Simulation summary

| compound | case | method | remark | Bader charge of reacting H (TS) [e] | Bader charge of reacting Sb (TS) [e] |
|---|---|---|---|---|---|
| amorphous SiO2 surface with an OH density of 4.1 nm⁻² | reaction O-H* + O-Sb(OEt)2* → (O)2Sb(OEt)* + EtOH (later ligand exchange; following O-H* + Sb(OEt)3 → O-Sb(OEt)2* + EtOH; the grafted Sb is bonded to one O of the surface), 1.45 nm² simulation cell | r2SCAN+rVV10 | one patch of a glass that a learned potential made | 0.64 | 1.99 |